a-InGaZnO4, O atom (bonded to 3 Zn; to 1 In and 3 Zn without the defect; 2.10 Å from the defect) at interstitial H (charge +1; as a hydroxyl; nearest metals Zn at 2.4 Å, In at 2.7 Å, In at 2.9 Å, Zn at 2.9 Å and In at 2.9 Å) by DFT (r2SCAN) (remark: not checked against measurements; a learned potential made the glass; includes a lasting rearrangement of the glass; without the cell's charged background, about 0.2 eV higher per unit of positive charge; with the core hole its sign may differ) => initial-state contribution to the O 1s binding energy shift from the average over O atoms in the defect-free film -0.18 eV, ΔEB(O 1s, initial state) with respect to the same site in the defect-free cell -0.46 eV